{"compound": "D03 Fe3Al", "system": "(111) in-plane biaxial strain of +2%", "method": "WC", "density of states within about 0.2 eV of the Fermi level [states/eV per atom]": 0.912, "mean Fermi velocity [10⁵ m/s]": 2.532, "spin polarisation near the Fermi level [%]": -51.38, "largest spin moment on one atom [μB]": 2.361, "lab value": "unstrained Fe3Al (DO3, Fm-3m): ordered moment = 2.18 μB (for Fe, 300 K, Fe_II site, spin moment, corrected to perfect atomic order)"}
{"compound": "tetragonal LaPt2Ge2", "space_group": "P4/nmm, no. 129", "method": "optB88-vdW", "density of states within about 0.2 eV of the Fermi level [states/eV per atom]": 0.542}
{"compound": "tetragonal Y4ZrN5", "space_group": "I4/m, no. 87", "method": "HSE06", "density of states within about 0.2 eV of the Fermi level [states/eV per atom]": 0.124}
{"compound": "tetragonal HfCo2Ni2Al3", "space_group": "P-4m2, no. 115", "system": "using the HfCo2Ni2Ga3 cell parameters", "method": "PBEsol", "density of states within about 0.2 eV of the Fermi level [states/eV per atom]": 0.736}
{"compound": "tetragonal BaLaO", "space_group": "P4/nmm, no. 129", "method": "HSE06", "density of states within about 0.2 eV of the Fermi level [states/eV per atom]": 0.795}
{"compound": "trigonal TiZr2Se3Te3", "space_group": "P3m1, no. 156", "system": "using the HfZr2Se3Te3 cell parameters", "method": "TM", "density of states within about 0.2 eV of the Fermi level [states/eV per atom]": 0.371}
{"compound": "cubic IrCo2", "space_group": "Fd-3m, no. 227", "method": "r2SCAN", "density of states within about 0.2 eV of the Fermi level [states/eV per atom]": 0.731, "spin polarisation near the Fermi level [%]": -66.84, "shear modulus (Hill average) [GPa]": 104.8, "Young's modulus (Hill average) [GPa]": 277.9, "elastic constant C11 [GPa]": 382.6, "elastic constant C12 [GPa]": 206.4}
{"compound": "hexagonal UFeGa", "space_group": "P-62m, no. 189", "system": "uniaxial strain ∥ [0001]: +2.4%", "method": "PBEsol+SOC", "remark": "doubtful", "density of states within about 0.2 eV of the Fermi level [states/eV per atom]": 1.750, "largest spin moment on one atom [μB]": 0.566, "largest orbital moment on one atom, in size [μB]": 0.507}
{"compound": "MnPd2Zn", "space_group": "Fm-3m", "method": "TM", "density of states within about 0.2 eV of the Fermi level [states/eV per atom]": 0.552, "mean Fermi velocity [10⁵ m/s]": 5.197, "spin polarisation near the Fermi level [%]": -37.29, "largest spin moment on one atom [μB]": 3.887}
{"compound": "hexagonal Nb2V3N5", "space_group": "P-6m2, no. 187", "method": "PBEsol", "density of states within about 0.2 eV of the Fermi level [states/eV per atom]": 0.174}
{"compound": "PuPd3C", "space_group": "Pm-3m", "method": "PBEsol", "density of states within about 0.2 eV of the Fermi level [states/eV per atom]": 2.887, "spin polarisation near the Fermi level [%]": 76.07, "elastic constant C11 [GPa]": 232.9, "elastic constant C12 [GPa]": 136.4, "elastic constant C44 [GPa]": -12.42, "largest spin moment on one atom [μB]": 4.933}
{"compound": "tetragonal MgY2GaO", "space_group": "P4/mmm, no. 123", "method": "r2SCAN", "density of states within about 0.2 eV of the Fermi level [states/eV per atom]": 0.605}
{"compound": "LaIr2Sn2", "space_group": "I4/mmm", "method": "HSE06", "density of states within about 0.2 eV of the Fermi level [states/eV per atom]": 0.293, "shear modulus (Hill average) [GPa]": 64.24, "Young's modulus (Hill average) [GPa]": 164.8, "elastic constant C11 [GPa]": 197.5, "elastic constant C12 [GPa]": 98.11, "elastic constant C13 [GPa]": 86.43}
{"compound": "monoclinic CoPt5", "space_group": "C2/m, no. 12", "system": "pressurized to 16 GPa", "method": "r2SCAN+rVV10", "density of states within about 0.2 eV of the Fermi level [states/eV per atom]": 0.970, "spin polarisation near the Fermi level [%]": -25.57, "largest spin moment on one atom [μB]": 2.218}
{"compound": "Lu3NiGa2Ge3", "space_group": "P-62m", "method": "PBEsol", "density of states within about 0.2 eV of the Fermi level [states/eV per atom]": 0.475}
{"compound": "hexagonal Gd3Pt2AuIn3", "space_group": "P-62m, no. 189", "system": "using the La3Pt2AuIn3 cell parameters", "method": "HSE06", "density of states within about 0.2 eV of the Fermi level [states/eV per atom]": 0.483, "spin polarisation near the Fermi level [%]": -11.72, "largest spin moment on one atom [μB]": 7.209}
{"compound": "trigonal Ga2B2As3Sb", "space_group": "P3m1, no. 156", "method": "HSE06", "density of states within about 0.2 eV of the Fermi level [states/eV per atom]": 0.135}
{"compound": "Rh3Ga", "space_group": "Fm-3m", "method": "PBEsol", "density of states within about 0.2 eV of the Fermi level [states/eV per atom]": 1.710, "mean Fermi velocity [10⁵ m/s]": 1.639, "spin polarisation near the Fermi level [%]": -29.51, "largest spin moment on one atom [μB]": 0.420}
{"compound": "cubic TiAgF6", "space_group": "Fm-3m, no. 225", "system": "using the HfAgF6 cell parameters", "method": "r2SCAN", "density of states within about 0.2 eV of the Fermi level [states/eV per atom]": 0.719}
{"compound": "fcc Li", "method": "GW (G0W0@PBE)", "density of states within about 0.2 eV of the Fermi level [states/eV per atom]": 0.511, "mean Fermi velocity [10⁵ m/s]": 7.734}
{"compound": "cubic Li2NiIn", "space_group": "F-43m, no. 216", "method": "vdW-DF-cx", "density of states within about 0.2 eV of the Fermi level [states/eV per atom]": 0.480, "mean Fermi velocity [10⁵ m/s]": 6.617, "shear modulus (Hill average) [GPa]": 29.24, "Young's modulus (Hill average) [GPa]": 75.86, "elastic constant C11 [GPa]": 80.65, "elastic constant C12 [GPa]": 53.13}
{"compound": "rhombohedral Fe3Sn2", "space_group": "R-3m, no. 166", "system": "(0001) in-plane biaxial strain of +3%", "method": "PBEsol", "density of states within about 0.2 eV of the Fermi level [states/eV per atom]": 0.575, "spin polarisation near the Fermi level [%]": 11.27, "largest spin moment on one atom [μB]": 2.100, "energy relative to the unstrained cell [meV/atom]": 22.05, "mean in-plane stress, positive in tension [GPa]": 7.085, "lab value": "unstrained Fe3Sn2 (rhombohedral, R-3m): ordered moment = 2.02 μB (for Fe, 4.2 K)"}
{"compound": "rhombohedral Zr2IrRu3", "space_group": "R-3m, no. 166", "system": "biaxially strained by +1.5% in the (0001) plane, cell otherwise fixed", "method": "rMS-RPBEl", "remark": "doubtful: the average over energy may be far from the value at the Fermi level itself, and can even change the other way", "density of states within about 0.2 eV of the Fermi level [states/eV per atom]": 1.159}
{"compound": "rhombohedral Zr4C3O", "space_group": "R-3m, no. 166", "method": "vdW-DF-C09", "density of states within about 0.2 eV of the Fermi level [states/eV per atom]": 0.337}